Q: What does WC give for Zn₂Ti in P6₃/mmc, No. 194?
A: The net magnetic moment μ is 0.40 μ_B/atom.

Q: What does GGA-PBEsol give for Hg₂MnLu in P4/mmm, No. 123 ((100) in-plane biaxial strain of +2%, no out-of-plane cell relaxation)?
A: The net magnetic moment μ is 0.00 μ_B/atom.

Q: What does r2SCAN meta-GGA give for FeNa₃O₃ in P2₁/c, No. 14?
A: The net magnetic moment μ is 0.00 μ_B/atom.

Q: What does GGA-PBE give for MnTe in P6₃/mmc, No. 194 (P = 4 GPa)?
A: The net magnetic moment μ is 1.86 μ_B/atom.